Formula  Symmetry  System  Functional  DOS within ~0.4 eV of EF [states/eV per atom]
G-phase Al12Mn  -  -  mBEEF  0.266
BiZnTi6  Pm-3  -  r²SCAN  1.312
L12 Co3V  -  Nb incorporated on the Co sublattice, Nb doping level: 4.17%  BEEF-vdW  1.127
PtTa  Pmma  Fe incorporated on the Pt sublattice, on 1 of 16 sublattice sites  r²SCAN  0.725